First-principles data

At the r²SCAN level, Ca4SnTe5 (space group I4/mmm) shows an electron band mass of 0.15 m_0. According to optB88-vdW, monoclinic GaBr2I (space group C2/m, no. 12) (P = 2 GPa) has an electron band mass of 0.50 m_0. According to LMBJ, HfPtSSe3 (space group Cm) has an electron band mass of 0.54 m_0. According to HSE06+D3, tetragonal CH4N2Se (space group P4/nmm, no. 129) (P = 2 GPa) has an electron band mass of 0.72 m_0. According to r²SCAN, monoclinic ordered Si0.5Ge0.5O2 (space group P21/c, no. 14) has an electron band mass of 0.38 m_0. According to DFT-LDA, Na3TaSe3Te (space group Cmc21) has an electron band mass of 0.98 m_0. At the r²SCAN level, monoclinic Cd3PCl3 (space group Pm, no. 6) shows an electron band mass of 0.26 m_0. At the vdW-DF3-opt1 level, InBiSi2O7 (space group C2) shows an electron band mass of 1.16 m_0. According to GGA-PBEsol, trigonal Bi2UO6 (space group P-3m1, no. 164) (+3% (0001) biaxial strain) (remark: doubtful) has an electron band mass of 4.62 m_0. According to r²SCAN, trigonal Zn2Cd3MgS6 (space group P3m1, no. 156) (-2% (11-20) biaxial strain) has an electron band mass of 0.21 m_0. According to WC+SOC, trigonal Ag2CaS2 (space group P-3m1, no. 164) (P = 5 GPa) has an electron band mass of 0.15 m_0. At the HSE06+D3(BJ) level, tetragonal Sn3ZnO4 (space group I4mm, no. 107) shows an electron band mass of 0.32 m_0. According to DFT-LDA, monoclinic C4H7I2NS2 (space group Cc, no. 9) (P = 10 GPa) (remark: doubtful) has an electron band mass of 2.12 m_0. According to HSE, cubic ZnBa2SeO6 (space group Fm-3m, no. 225) has an electron band mass of 0.22 m_0. According to rev-vdW-DF2, CuH4WNTe4 (space group I-4) (remark: doubtful) has an electron band mass of 0.75 m_0. According to LDA+SOC, Kr (space group Fm-3m) (at 2 GPa) has an electron band mass of 0.40 m_0. As measured, Kr (solid, Fm-3m) at ambient pressure has an electron mass of 0.5 m_e (from Wannier series of methyl iodide impurity, impurity absorption spectra).